DFT results

PBE gives B11 TiAg (P4/nmm) (-0.8% biaxial strain in the (110) plane) a theoretical band gap of 0.00 eV.
r2SCAN+rVV10 gives YGaN2 (R-3m, rhombohedral) (constrained to the YInN2 lattice) a theoretical band gap of 1.45 eV.
GW (G₀W₀@PBE) predicts that HfPtSi (F-43m, cubic) has a theoretical band gap of 1.63 eV.
rev-vdW-DF2 gives Ge2SbGaTe5 (P3m1, trigonal) (P3m1 atomic arrangement with 20% mixed pairs) a theoretical band gap of 0.00 eV.
HSE06 predicts that a nanosheet of HfSnMoS6 (remark: doubtful: the step to a band edge, which was taken from another method's bands, may not hold here) has a theoretical band gap of 0.47 eV.
revPBE predicts that LaYAl2O6 (R32) (+2.4% biaxial strain in the (0001) plane) has a theoretical band gap of 4.50 eV.
WC gives LaZn (Pm-3m, cubic) a theoretical band gap of 0.00 eV. Experimentally, it has a band gap of 0 eV (B2, a metal, no gap).
PBE predicts that Fe3CoB4 (Pm, monoclinic) (biaxially strained by -2.25% in the (001) plane, cell otherwise fixed) has a theoretical band gap of 0.00 eV.
PBEsol predicts that Zn3O4 (Fd-3m, cubic) (+2.4% isotropic strain within the (111) plane) has a theoretical band gap of 0.00 eV.
LDA predicts that AgTaO3 (R-3c, rhombohedral) has a theoretical band gap of 1.65 eV.
HSE06@PBE predicts that CdHgZn2S4 (P3m1, trigonal) (+1% isotropic strain within the (0001) plane) has a theoretical band gap of 1.63 eV.
PBE0@PBE predicts that Al3As2Sb (P3m1, trigonal) (+0.5% isotropic strain within the (0001) plane) has a theoretical band gap of 1.68 eV.
HSE06 predicts that α-Fe2O3 (R-3c) (spins ferromagnetic) has a theoretical band gap of 2.25 eV. Experimentally, Fe2O3 (R-3c) has a band gap of 2.1 eV (300 K).
r2SCANh predicts that GeCSe4 (Cc) has a theoretical band gap of 2.02 eV.
GW (G₀W₀@PBE) predicts that rutile HfO2 (under 12 GPa pressure) has a theoretical band gap of 5.65 eV. Experimentally, HfO2 (phase not stated) at ambient pressure has a band gap of 5.65 eV (indirect).
HSE06@PBE gives CdS (P6_3mc, hexagonal) (constrained to the CdSe lattice) a theoretical band gap of 1.60 eV. In the lab, unstrained CdS (greenockite, P63mc) shows a band gap of 2.4 eV.
HSE03 gives Mg2ZnO3 (P-3m1, trigonal) (+2% isotropic strain within the (0001) plane) a theoretical band gap of 4.46 eV.
HSE06@PBE gives KBiO2 (C2/c, monoclinic) a theoretical band gap of 2.89 eV.
MS2 gives RhPtCu2 (P4/mmm) (on the lattice of RhPtAl2) a theoretical band gap of 0.00 eV.
LDA predicts that Ba2ZnBiSb (Ima2, orthorhombic) (+1.2% isotropic strain within the (100) plane) has a theoretical band gap of 0.35 eV.
GFN1-xTB (tight binding) gives SnSi4C5 (I-4m2, tetragonal) (-1.5% isotropic strain within the (100) plane) a theoretical band gap of 1.76 eV.
HSE06@PBE predicts that t-ZrO2 (-1.5% isotropic strain within the (100) plane) has a theoretical band gap of 5.98 eV. Experiment gives unstrained ZrO2 (tetragonal, P42/nmc) a band gap of 5.8 eV.
r2SCAN+rVV10 gives Sn2SSe3 (P2/m, monoclinic) (+2.4% isotropic strain within the (001) plane) a theoretical band gap of 0.57 eV.
PBEsol predicts that Zr3TiN4 (R-3m) (-2% biaxial strain in the (0001) plane) has a theoretical band gap of 0.00 eV.